{"formula": "hydroxylated tetragonal SrTiO3(001), SrO-ended, with 3.3 OH that bridge two Sr and 3.3 lattice OH per nm²", "case": "etch step *Ti + *OH + HF(g) + NH3(g) → *Ti-F + H2O(g) + NH3(g) (HF turning OH into H2O, with NH3 as the proton's relay, with its F going to Ti), 1.21 nm² cell", "xc": "RPBE//r²SCAN+rVV10", "remark": "not checked against measurements; a better way to the gas may need less; the surface is metastable, as it has a lower form", "E_des of both gaseous products [eV]": 0.67}